We ran HSEsol on Mg2HgZnSe4 (space group I-42m) and found that its calculated bandgap is 2.0 eV. When a 2D sheet of Sb2S3 (space group P21/m, #11) (N = 3 layers) is calculated with rVV10, the reciprocal of the direction-averaged inverse hole effective mass is 0.723 m0. When Ta2Fe3Ga (space group P63/mmc, #194) is calculated with PBEsol, the elastic stiffness coefficient c13 is 138.6 GPa, the elastic stiffness coefficient c33 is 395.2 GPa, the elastic stiffness coefficient c44 is 86.64 GPa, the maximum local spin moment is 1.543 Bohr magnetons, the Poisson's ratio νH in the Hill approximation is 0.287 and the longitudinal sound velocity vl (polycrystalline) is 5.515 km/s. We ran rMS-RPBEl on P substituting for C in ScZrSnC (space group P-6m2) (1 in 8) and found that its mean density of states in a window of roughly ±0.4 eV centred on EF is 0.343 states/eV per atom. When W2TiSi2C5 (space group R3m, #160) is calculated with r²SCAN+D3(BJ)-ATM, the mean density of states in a window of roughly ±0.4 eV centred on EF is 0.359 states/eV per atom. When the (010) surface of Sc2ZrNiAu2Al3 (space group Amm2) (12.5 Å film) is calculated with r²SCAN+rVV10, the mean density of states in a window of roughly ±0.2 eV centred on EF is 0.664 states/eV per atom. We ran r²SCAN+SOC on the CuGaGe(110) surface (space group F-43m, #216) (10.2 Å thick film) and found that its mean density of states in a window of roughly ±0.2 eV centred on EF is 0.393 states/eV per atom. We ran r2SCAN on the FeIr3Ga2(101) surface (space group P4/mmm, #123) (8.5 Å thick film) and found that its WF is 4.4 eV.